Calculated properties

Within r2SCAN, orthorhombic perovskite NaMgF₃(001) (8.0 Å film) is found to have a mean distance to the nearest neighbour of 2.002 Å, a distance between the film's outermost nuclei of 7.115 Å and a shortest distance between two atoms of 1.885 Å.
Within WC, GaAl₇As₄Sb₄ (Cm) (remark: doubtful: it includes the strain energy of another functional's geometry) is found to have a formation energy of -0.26 eV per atom.
Al₃BAs₄(11-20) (R3m) (9.6 Å film) was studied in LDA, where its ionization energy equals 5.20 eV.
NaLiY₂Se₄(010) (C2/m) (8.1 Å film) was studied in PBEsol, where its calculated band gap equals 1.98 eV.
BP(11-20) (R-3m) (8.1 Å film) was studied in PBEsol (remark: doubtful: it includes the strain energy of another functional's geometry), where its surface energy equals 2.16 J/m².
Within EAM (force field), Co₃Au(111) (Pm-3m) (4.2 Å film) is found to have a surface energy of 1.60 J/m².
Within LDA, a 2D slab of Hf₃Se₅Te is found to have an ionization energy of 5.54 eV.
Within PBEsol, Ga₄AlPAs₄(100) (I-4m2) (8.0 Å film) is found to have a mean distance to the nearest neighbour of 2.408 Å, a distance between the film's outermost nuclei of 6.611 Å and a shortest distance between two atoms of 2.325 Å.